Within DFT (PBEsol), the (110) surface of TiAg2Al in P4/mmm (8.4 Å film) is found to have a density of states within about 0.2 eV of the Fermi level of 0.794 states/eV per atom, a spin polarisation near the Fermi level of 15.07 % and a largest spin moment on one atom of 1.212 μB.

MnFe5PtPd in Amm2 was studied in r2SCAN meta-GGA, where its lattice constant a equals 3.014 Å, its lattice constant b equals 8.428 Å and its lattice constant c equals 8.342 Å.

BaSr3Sb2O in I4mm was studied in MACE-MPA-0 (machine-learned potential), where its volume equals 32.1 Å³/atom.

Within DFT (PBEsol), a (100)-oriented surface of CrMnAl in I4mm (4.2 Å thick) (remark: doubtful: the cell's symmetry or starting geometry may have kept it from a lower structure) is found to have a net moment of 0.47 μB/atom.

A Co substitutional on Ni (next to 2 In, 6 Ni and 3 Sb) in Ni6In2SnSb in P-6m2 (site fraction 1/24) was studied in r2SCAN meta-GGA, where its substitution energy equals 0.59 eV.

Within SevenNet-0 (machine-learned potential), the neutral Al vacancy in Y3Cu2Al in P4/mmm (relative to the pure elements, supercell of 24 atoms) is found to have a defect formation energy of 1.36 eV.

Within SCAN+rVV10, In6P2As3Sb in Pmm2 is found to have an energy of formation of -0.26 eV/atom.

The neutral Se vacancy (site 3 of 7) in Sn2Pt3S3Se7 in P3m1 (45 atoms/cell) was studied in r2SCAN meta-GGA, where its density of states within about 0.4 eV of the Fermi level equals 0.121 states/eV per atom.

CuSbSnS4 in Imma was studied in MGGAC, where its density of states within about 0.4 eV of the Fermi level equals 0.182 states/eV per atom.

Sc4CPb2 in I4/mmm was studied in PET-OMat-S (machine-learned potential), where its volume equals 21.9 Å³/atom.

A P substitutional on O in CaCoC2O6 in R-3 (site fraction 1/24) was studied in HSE06 hybrid DFT, where its calculated widest gap near the Fermi level equals 2.035 eV, its calculated gap between filled and empty levels equals 2.035 eV, its net spin moment of the cell equals 11 μB and its largest spin moment on one atom equals 2.730 μB.

VSiSb in P4/nmm was studied in PBEsol+DMFT, where its largest lasting moment of a d shell in the paramagnet equals 0.126 μB, its largest instantaneous moment of a d shell equals 1.835 μB and its mass enhancement of the quasiparticles equals 1.216.